B3 MgSe by DFT-PBEsol → enthalpy of formation -1.2 eV atom⁻¹; vs expt.: MgSe (phase not stated): formation enthalpy -65.2 kcal/mol (298 K)
WMoCSi [Pmm2, no. 25] by PET-OMat-S (machine-learned potential) → enthalpy of formation 0.0 eV atom⁻¹
Ni3Y2S2 [R-3m, no. 166] by MACE-MPA-0 (machine-learned potential) → enthalpy of formation -0.8 eV atom⁻¹
Sr2PdO3 [Immm, no. 71] by SevenNet-l3i5 (machine-learned potential) → enthalpy of formation -2.1 eV atom⁻¹
TiWMoAl [F-43m, no. 216] by PET-OMAD-S (machine-learned potential) → enthalpy of formation -0.1 eV atom⁻¹
NbMoHfC [P-6m2] by SevenNet-0 (machine-learned potential) → enthalpy of formation -0.3 eV atom⁻¹
Hf3WAl2C2 [P3m1, no. 156] by PET-MAD-S 1.6 (machine-learned potential) → enthalpy of formation -0.6 eV atom⁻¹
MgPb3S4 [Pm-3m, no. 221] by PET-OMAD-S (machine-learned potential) → enthalpy of formation -0.7 eV atom⁻¹
LaAl2Ge2 [P-3m1, no. 164] by DFT-PBEsol → enthalpy of formation -0.5 eV atom⁻¹
YScTa2O8 [P2, no. 3] by MS2 (remark: doubtful: it includes the strain energy of another functional's geometry) → enthalpy of formation -3.3 eV atom⁻¹
Tl3TaSe4 [I-43m] by MACE-MPA-0 (machine-learned potential) → enthalpy of formation -0.6 eV atom⁻¹
Ti3CdC [Pm-3m, no. 221] by DFT-PBE → enthalpy of formation -0.5 eV atom⁻¹
NaGe2 [P-3m1, no. 164] by r2SCAN+D3(BJ) → enthalpy of formation -0.1 eV atom⁻¹
Ag2InAu [P4/mmm, no. 123] by DFT-r2SCAN → enthalpy of formation -0.1 eV atom⁻¹
Cu3InGa2O6 [C2/m, no. 12] by SCAN (remark: doubtful: it includes the strain energy of another functional's geometry) → enthalpy of formation -1.5 eV atom⁻¹
TiTaRu2 [P4/mmm, no. 123] by DFT-PBE (remark: doubtful: it includes the strain energy of another functional's geometry) → enthalpy of formation -0.5 eV atom⁻¹